DFT results

Within r2SCAN meta-GGA, AgAu5Zn2 (Immm) is found to have a free-carrier plasma frequency of 7.32 eV, a Fermi velocity v$_F$ (rms) of 11.3 ×10⁵ m/s, a resistivity–mean free path product (ρλ) of 10.8 ×10⁻¹⁶ Ω m², a minimum plasma frequency of 7.10 eV, a maximum plasma frequency of 7.62 eV and a resistivity scaling figure of merit ρλ for the best axis of 10.6 ×10⁻¹⁶ Ω m².
Nb$_3$IrN (Cmcm) was studied in r2SCAN meta-GGA, where its free-carrier plasma frequency equals 3.59 eV, its Fermi velocity v$_F$ (rms) equals 3.22 ×10⁵ m/s, its resistivity–mean free path product (ρλ) equals 13.2 ×10⁻¹⁶ Ω m², its minimum plasma frequency equals 3.19 eV, its maximum plasma frequency equals 4.01 eV and its resistivity scaling figure of merit ρλ for the best axis equals 11.1 ×10⁻¹⁶ Ω m².
Within r2SCAN meta-GGA, MgRuIn4 (I4/mcm) is found to have a free-carrier plasma frequency of 3.78 eV, a Fermi velocity v$_F$ (rms) of 4.56 ×10⁵ m/s, a resistivity–mean free path product (ρλ) of 16.8 ×10⁻¹⁶ Ω m², a minimum plasma frequency of 3.61 eV, a maximum plasma frequency of 4.11 eV and a resistivity scaling figure of merit ρλ for the best axis of 15.1 ×10⁻¹⁶ Ω m².
Mo5GeB2 (I4/mcm) was studied in r2SCAN meta-GGA, where its free-carrier plasma frequency equals 4.73 eV, its Fermi velocity v$_F$ (rms) equals 4.27 ×10⁵ m/s, its resistivity–mean free path product (ρλ) equals 10.0 ×10⁻¹⁶ Ω m², its minimum plasma frequency equals 4.67 eV, its maximum plasma frequency equals 4.84 eV and its resistivity scaling figure of merit ρλ for the best axis equals 9.21 ×10⁻¹⁶ Ω m².
Within r2SCAN meta-GGA, UB$_2$C (R$\bar{3}$m) is found to have a free-carrier plasma frequency of 1.82 eV, a Fermi velocity v$_F$ (rms) of 2.30 ×10⁵ m/s, a resistivity–mean free path product (ρλ) of 38.0 ×10⁻¹⁶ Ω m², a minimum plasma frequency of 1.73 eV, a maximum plasma frequency of 1.86 eV and a resistivity scaling figure of merit ρλ for the best axis of 37.1 ×10⁻¹⁶ Ω m².
ordered CaIr$_2$Sn$_{0.5}$Ge$_{1.5}$ (P$\bar{4}$m2) was studied in r2SCAN meta-GGA, where its free-carrier plasma frequency equals 3.70 eV, its Fermi velocity v$_F$ (rms) equals 5.01 ×10⁵ m/s, its resistivity–mean free path product (ρλ) equals 19.2 ×10⁻¹⁶ Ω m², its minimum plasma frequency equals 2.13 eV, its maximum plasma frequency equals 4.27 eV and its resistivity scaling figure of merit ρλ for the best axis equals 14.6 ×10⁻¹⁶ Ω m².
Within r2SCAN meta-GGA, Pd7GaGe2 (I4/mmm) is found to have a free-carrier plasma frequency of 4.46 eV, a Fermi velocity v$_F$ (rms) of 6.26 ×10⁵ m/s, a resistivity–mean free path product (ρλ) of 16.6 ×10⁻¹⁶ Ω m², a minimum plasma frequency of 4.18 eV, a maximum plasma frequency of 4.97 eV and a resistivity scaling figure of merit ρλ for the best axis of 13.1 ×10⁻¹⁶ Ω m².
V$_6$CrPt (Amm2) was studied in r2SCAN meta-GGA, where its free-carrier plasma frequency equals 4.57 eV, its Fermi velocity v$_F$ (rms) equals 3.89 ×10⁵ m/s, its resistivity–mean free path product (ρλ) equals 10.2 ×10⁻¹⁶ Ω m², its minimum plasma frequency equals 4.40 eV, its maximum plasma frequency equals 4.80 eV and its resistivity scaling figure of merit ρλ for the best axis equals 9.06 ×10⁻¹⁶ Ω m².
Y$_5$ZrRu$_6$ (Immm) was studied in r2SCAN meta-GGA, where its free-carrier plasma frequency equals 5.93 eV, its Fermi velocity v$_F$ (rms) equals 6.98 ×10⁵ m/s, its resistivity–mean free path product (ρλ) equals 10.2 ×10⁻¹⁶ Ω m², its minimum plasma frequency equals 5.59 eV, its maximum plasma frequency equals 6.42 eV and its resistivity scaling figure of merit ρλ for the best axis equals 8.75 ×10⁻¹⁶ Ω m².
Within r2SCAN meta-GGA, hexagonal AuMn₂N (#194) is found to have a free-carrier plasma frequency of 3.81 eV, a Fermi velocity v$_F$ (rms) of 4.41 ×10⁵ m/s, a resistivity–mean free path product (ρλ) of 16.4 ×10⁻¹⁶ Ω m², a minimum plasma frequency of 2.53 eV, a maximum plasma frequency of 4.32 eV and a resistivity scaling figure of merit ρλ for the best axis of 12.9 ×10⁻¹⁶ Ω m².
Within r2SCAN meta-GGA, Y$_2$Pd$_4$CuSb$_3$ (P$\bar{4}$m2) is found to have a free-carrier plasma frequency of 3.87 eV, a Fermi velocity v$_F$ (rms) of 5.09 ×10⁵ m/s, a resistivity–mean free path product (ρλ) of 17.9 ×10⁻¹⁶ Ω m², a minimum plasma frequency of 3.34 eV, a maximum plasma frequency of 4.12 eV and a resistivity scaling figure of merit ρλ for the best axis of 15.9 ×10⁻¹⁶ Ω m².
Within r2SCAN meta-GGA, Fe$_2$WAl (P4/mmm) is found to have a free-carrier plasma frequency of 3.36 eV, a Fermi velocity v$_F$ (rms) of 3.60 ×10⁵ m/s, a resistivity–mean free path product (ρλ) of 16.9 ×10⁻¹⁶ Ω m², a minimum plasma frequency of 2.41 eV, a maximum plasma frequency of 3.75 eV and a resistivity scaling figure of merit ρλ for the best axis of 14.2 ×10⁻¹⁶ Ω m².
olivine-type nickel(III) phosphate was studied in r2SCAN+U, where its free-carrier plasma frequency equals 0.97 eV, its Fermi velocity v$_F$ (rms) equals 1.77 ×10⁵ m/s, its resistivity–mean free path product (ρλ) equals 103 ×10⁻¹⁶ Ω m², its minimum plasma frequency equals 0.63 eV, its maximum plasma frequency equals 1.22 eV and its resistivity scaling figure of merit ρλ for the best axis equals 68.8 ×10⁻¹⁶ Ω m².
Within r2SCAN meta-GGA, LaPt$_2$Ga$_2$ (I4/mmm) is found to have a free-carrier plasma frequency of 5.71 eV, a Fermi velocity v$_F$ (rms) of 6.29 ×10⁵ m/s, a resistivity–mean free path product (ρλ) of 9.83 ×10⁻¹⁶ Ω m², a minimum plasma frequency of 5.68 eV, a maximum plasma frequency of 5.77 eV and a resistivity scaling figure of merit ρλ for the best axis of 9.46 ×10⁻¹⁶ Ω m².
CrV$_2$Se$_4$S$_2$ (P3m1) was studied in r2SCAN+rVV10, where its free-carrier plasma frequency equals 1.32 eV, its Fermi velocity v$_F$ (rms) equals 2.26 ×10⁵ m/s, its resistivity–mean free path product (ρλ) equals 75.6 ×10⁻¹⁶ Ω m², its minimum plasma frequency equals 0.11 eV, its maximum plasma frequency equals 1.61 eV and its resistivity scaling figure of merit ρλ for the best axis equals 50.6 ×10⁻¹⁶ Ω m².
Within r2SCAN meta-GGA, LaGaAl$_3$ (I4mm) is found to have a free-carrier plasma frequency of 5.07 eV, a Fermi velocity v$_F$ (rms) of 6.61 ×10⁵ m/s, a resistivity–mean free path product (ρλ) of 13.4 ×10⁻¹⁶ Ω m², a minimum plasma frequency of 4.74 eV, a maximum plasma frequency of 5.68 eV and a resistivity scaling figure of merit ρλ for the best axis of 10.4 ×10⁻¹⁶ Ω m².
YPdIn$_3$ (Pnma) was studied in r2SCAN meta-GGA, where its free-carrier plasma frequency equals 3.65 eV, its Fermi velocity v$_F$ (rms) equals 5.41 ×10⁵ m/s, its resistivity–mean free path product (ρλ) equals 20.8 ×10⁻¹⁶ Ω m², its minimum plasma frequency equals 2.34 eV, its maximum plasma frequency equals 4.98 eV and its resistivity scaling figure of merit ρλ for the best axis equals 11.6 ×10⁻¹⁶ Ω m².
Pd5AlTe (P4/mmm) was studied in r2SCAN meta-GGA, where its free-carrier plasma frequency equals 3.37 eV, its Fermi velocity v$_F$ (rms) equals 3.75 ×10⁵ m/s, its resistivity–mean free path product (ρλ) equals 18.4 ×10⁻¹⁶ Ω m², its minimum plasma frequency equals 3.31 eV, its maximum plasma frequency equals 3.40 eV and its resistivity scaling figure of merit ρλ for the best axis equals 17.6 ×10⁻¹⁶ Ω m².
Within r2SCAN meta-GGA, Mg$_3$Zn$_2$Al (Fd$\bar{3}$m) is found to have a free-carrier plasma frequency of 4.76 eV, a Fermi velocity v$_F$ (rms) of 6.83 ×10⁵ m/s and a resistivity–mean free path product (ρλ) of 15.9 ×10⁻¹⁶ Ω m².
NiRu4Ga5 (P4/mmm) was studied in r2SCAN meta-GGA, where its free-carrier plasma frequency equals 5.65 eV, its Fermi velocity v$_F$ (rms) equals 4.57 ×10⁵ m/s, its resistivity–mean free path product (ρλ) equals 8.76 ×10⁻¹⁶ Ω m², its minimum plasma frequency equals 4.31 eV, its maximum plasma frequency equals 6.21 eV and its resistivity scaling figure of merit ρλ for the best axis equals 6.96 ×10⁻¹⁶ Ω m².
Within r2SCAN meta-GGA, Ho$_5$Ge$_3$C (P6$_3$/mcm) is found to have a free-carrier plasma frequency of 1.98 eV, a Fermi velocity v$_F$ (rms) of 2.15 ×10⁵ m/s, a resistivity–mean free path product (ρλ) of 30.0 ×10⁻¹⁶ Ω m², a minimum plasma frequency of 1.17 eV, a maximum plasma frequency of 3.01 eV and a resistivity scaling figure of merit ρλ for the best axis of 14.3 ×10⁻¹⁶ Ω m².
YScZn (P6$_3$/mmc) was studied in r2SCAN meta-GGA, where its free-carrier plasma frequency equals 1.34 eV, its Fermi velocity v$_F$ (rms) equals 2.84 ×10⁵ m/s, its resistivity–mean free path product (ρλ) equals 83.0 ×10⁻¹⁶ Ω m², its minimum plasma frequency equals 1.19 eV, its maximum plasma frequency equals 1.59 eV and its resistivity scaling figure of merit ρλ for the best axis equals 59.5 ×10⁻¹⁶ Ω m².
Within r2SCAN meta-GGA, ScTiSi$_2$ (Amm2) is found to have a free-carrier plasma frequency of 3.13 eV, a Fermi velocity v$_F$ (rms) of 3.77 ×10⁵ m/s, a resistivity–mean free path product (ρλ) of 19.3 ×10⁻¹⁶ Ω m², a minimum plasma frequency of 2.45 eV, a maximum plasma frequency of 4.04 eV and a resistivity scaling figure of merit ρλ for the best axis of 11.4 ×10⁻¹⁶ Ω m².
Within r2SCAN meta-GGA, SrRhP (P2$_1$3) is found to have a free-carrier plasma frequency of 2.43 eV, a Fermi velocity v$_F$ (rms) of 4.70 ×10⁵ m/s and a resistivity–mean free path product (ρλ) of 39.4 ×10⁻¹⁶ Ω m².
Within r2SCAN meta-GGA, Cr$_2$IrPt (Pmm2) is found to have a free-carrier plasma frequency of 3.72 eV, a Fermi velocity v$_F$ (rms) of 3.29 ×10⁵ m/s, a resistivity–mean free path product (ρλ) of 13.0 ×10⁻¹⁶ Ω m², a minimum plasma frequency of 3.39 eV, a maximum plasma frequency of 3.94 eV and a resistivity scaling figure of merit ρλ for the best axis of 11.6 ×10⁻¹⁶ Ω m².
Within r2SCAN meta-GGA, tetragonal Ir₆MoTi (#123) is found to have a free-carrier plasma frequency of 5.31 eV, a Fermi velocity v$_F$ (rms) of 6.91 ×10⁵ m/s, a resistivity–mean free path product (ρλ) of 13.0 ×10⁻¹⁶ Ω m², a minimum plasma frequency of 5.28 eV, a maximum plasma frequency of 5.33 eV and a resistivity scaling figure of merit ρλ for the best axis of 12.9 ×10⁻¹⁶ Ω m².
Ba2IrPtAl4 (Amm2) was studied in r2SCAN meta-GGA, where its free-carrier plasma frequency equals 3.53 eV, its Fermi velocity v$_F$ (rms) equals 4.56 ×10⁵ m/s, its resistivity–mean free path product (ρλ) equals 19.8 ×10⁻¹⁶ Ω m², its minimum plasma frequency equals 2.26 eV, its maximum plasma frequency equals 4.31 eV and its resistivity scaling figure of merit ρλ for the best axis equals 13.1 ×10⁻¹⁶ Ω m².
Within r2SCAN meta-GGA, MgPd$_3$Sn$_3$ (R$\bar{3}$) is found to have a free-carrier plasma frequency of 4.79 eV, a Fermi velocity v$_F$ (rms) of 8.30 ×10⁵ m/s, a resistivity–mean free path product (ρλ) of 18.6 ×10⁻¹⁶ Ω m², a minimum plasma frequency of 4.44 eV, a maximum plasma frequency of 5.43 eV and a resistivity scaling figure of merit ρλ for the best axis of 14.3 ×10⁻¹⁶ Ω m².
Within r2SCAN meta-GGA, Sc3Ru2Cu (P4/mmm) is found to have a free-carrier plasma frequency of 4.78 eV, a Fermi velocity v$_F$ (rms) of 5.31 ×10⁵ m/s, a resistivity–mean free path product (ρλ) of 12.5 ×10⁻¹⁶ Ω m², a minimum plasma frequency of 4.52 eV, a maximum plasma frequency of 5.26 eV and a resistivity scaling figure of merit ρλ for the best axis of 12.3 ×10⁻¹⁶ Ω m².
CaMn3Ga4O12 (Im-3) was studied in r2SCAN+U, where its free-carrier plasma frequency equals 1.26 eV, its Fermi velocity v$_F$ (rms) equals 1.38 ×10⁵ m/s, its resistivity–mean free path product (ρλ) equals 45.0 ×10⁻¹⁶ Ω m² and its transport spin polarization P$_t$ equals 100 %.
Within r2SCAN meta-GGA, MoMnFe (R$\bar{3}$m) is found to have a free-carrier plasma frequency of 2.27 eV, a Fermi velocity v$_F$ (rms) of 1.73 ×10⁵ m/s, a resistivity–mean free path product (ρλ) of 18.1 ×10⁻¹⁶ Ω m², a minimum plasma frequency of 1.80 eV, a maximum plasma frequency of 2.47 eV and a resistivity scaling figure of merit ρλ for the best axis of 15.8 ×10⁻¹⁶ Ω m².
Within r2SCAN meta-GGA, Mg$_2$Ir$_2$Si$_3$ (C2/m) is found to have a free-carrier plasma frequency of 4.77 eV, a Fermi velocity v$_F$ (rms) of 7.58 ×10⁵ m/s, a resistivity–mean free path product (ρλ) of 17.7 ×10⁻¹⁶ Ω m², a minimum plasma frequency of 3.62 eV, a maximum plasma frequency of 5.72 eV and a resistivity scaling figure of merit ρλ for the best axis of 13.4 ×10⁻¹⁶ Ω m².